First-principles data

We ran rVV10 on LaInSe$_2$ (R3m) and found that its lowest zone-center optical phonon frequency (negative if imaginary) is 43.69 1/cm. When ICl (Cmcm) is calculated with optB88-vdW (remark: doubtful: it relaxed to a cell whose proportions differ from the given one's by over 8%), the lowest zone-center optical phonon frequency (negative if imaginary) is 48.55 1/cm. We ran r2SCAN+D4 on NaCuC2 (P4/mmm) (-1% uniaxial strain along [100]) and found that its lowest zone-center optical phonon frequency (negative if imaginary) is 100.6 1/cm. We ran HSE06 on MoPt$_4$ (I4/m) (-1% biaxial strain in the (001) plane) and found that its lowest zone-center optical phonon frequency (negative if imaginary) is 118.1 1/cm.